Computed values

compound  space group  case  functional  remark  A_iso(¹³C) [MHz]  dipolar part of the ¹³C hyperfine interaction, (A∥ − A_iso)/2 [MHz]  Voronoi spin population of the atom [electrons]
cubic C  Fd-3m, no. 227  complex formed by substitutional aluminum and substitutional boron, charge +1, spin 1/2, about Cs symmetry, nucleus: C with 4 C at 1.53 to 1.55 Å, 2.37 Å from the atom with the most spin  PBEsol on HSE06 geometries  probably depends on the cell's size  6.87  3.58  0.025